Within DFT-r2SCAN, an O atom (neighbours Ga at 1.83 Å (which has 4 O), Ga at 1.88 Å (4 O), Zn at 1.97 Å (4 O); 2.42 Å from the defect) at interstitial H (charge 0; as H on metal; nearest metals Zn at 1.7 Å, Zn at 2.7 Å, Zn at 2.8 Å, Ga at 2.9 Å and Zn at 3.0 Å) in non-crystalline InGaZnO4 (remark: a learned potential made the glass; this form is never the stable one in HSE06) is found to have an isotropic ¹⁷O hyperfine constant a_iso of -69.0 MHz, a ¹⁷O hyperfine tensor eigenvalue closest to zero of -54.0 MHz, a ¹⁷O hyperfine coupling Ayy (intermediate-magnitude principal value) of -54.0 MHz and a largest-magnitude principal value of the ¹⁷O hyperfine tensor of -100 MHz.